1T-titanium(IV) sulfide, neutral S interstitial, in-plane strain: +1.5% biaxial, plane: (0001), cell size: 27 atoms, μ_Ti at the Ti-rich limit | PBE+D3(BJ) | formation energy: 3.92 eV
MoTiS2Se2 in P3m1, neutral Mo interstitial, pure-element reservoirs, 24-atom supercell | DFT (LDA) (remark: doubtful: it includes the strain energy of another functional's geometry) | formation energy: -0.29 eV
Ta3CN2 in P-6m2, neutral missing N atom, pure-element reservoirs, 24-atom supercell | DFT-PBE | formation energy: 3.76 eV
Ga4Se3S in P3m1, neutral H interstitial, +2% biaxial (0001) strain, 32-atom supercell, elemental reference states | PBE+D3(BJ) | formation energy: 1.37 eV
MoWTa in I4mm, neutral missing Ta atom, pure-element reservoirs, 27-atom supercell | DFT-r2SCAN | formation energy: 5.22 eV
Al3CuIrMo3 in P3m1, neutral Cu antisite on the Al site (next to 3 Al, 3 Cu, 1 Ir and 4 Mo), pure-element reservoirs, 32-atom supercell | DFT-PBEsol | formation energy: 0.83 eV
Nb6TaP7 in P-6m2, neutral missing P atom (site 1 of 4), pure-element reservoirs, 42-atom supercell | DFT-PBE (remark: doubtful) | formation energy: 3.85 eV
K6Si2O7 in P21/c, neutral missing K atom (site 1 of 3), pure-element reservoirs, 30-atom supercell | WC (remark: doubtful: it includes the strain energy of another functional's geometry) | formation energy: 3.78 eV